Simulation summary

DFT-PBE gives monoclinic Fe2PtPdNi2 in P2/m, no. 10 (+1.5% shear, axes [001] and [010]) a magnetic moment of 1.28 μB/atom.
DFT-PBE predicts that CuFe7C2 in P4/mmm (-1.5% biaxial strain in the (001) plane, other dimensions held) has a magnetic moment of 1.30 μB/atom.
PBE+D3(BJ) predicts that monoclinic VPtTe4 in P2/m, no. 10 (-3% (001) biaxial strain) has a magnetic moment of 0.28 μB/atom.
DFT-PBEsol predicts that tetragonal dimanganese arsenide in P4/nmm, no. 129 (uniaxially strained by +1.2% along [110]) has a magnetic moment of 1.63 μB/atom.
DFT-PBEsol predicts that rhombohedral Mn3SeO6 in R3, no. 146 (at the lattice parameters of Mn3WO6) has a magnetic moment of 0.70 μB/atom.
PBE+D3(BJ) gives orthorhombic vanadium disulfide in Imma, no. 74 a magnetic moment of 0.33 μB/atom.
DFT (r2SCAN) gives GdYN2 in P-6m2 a magnetic moment of 1.75 μB/atom.
r²SCAN+rVV10 predicts that hexagonal TiCrN2 in P-6m2, no. 187 (at 4 GPa) has a magnetic moment of 0.52 μB/atom.
DFT-PBE predicts that tetragonal NbZrCrN3 in I4mm, no. 107 (+1% equibiaxial strain in (001), other strain components zero) has a magnetic moment of 0.00 μB/atom.
DFT-PBE predicts that monoclinic lithium iron(III) pyrophosphate in P21, no. 4 (uniaxially strained by -3% along [001]) (remark: not the ground state) has a magnetic moment of 0.45 μB/atom.
LDA+U gives a sheet of manganese(II) chloride a magnetic moment of 1.67 μB/atom.
DFT (r2SCAN) predicts that tetragonal Fe2Co3Ni3 in P-4m2, no. 115 has a magnetic moment of 1.60 μB/atom.
PBE+U predicts that tetragonal Pb2MnTeO6 in I4/mmm, no. 139 has a magnetic moment of 0.00 μB/atom.
vdW-DF-C09 predicts that trigonal CdMnSSe in P3m1, no. 156 (ferromagnetic (10-10) planes stacked antiferromagnetically) has a magnetic moment of 0.00 μB/atom.
PBE+U gives orthorhombic KMn2F5 in Imma, no. 74 a magnetic moment of 0.00 μB/atom.
DFT (r2SCAN) predicts that VMn2Si in Fm-3m (remark: doubtful) has a magnetic moment of 1.18 μB/atom.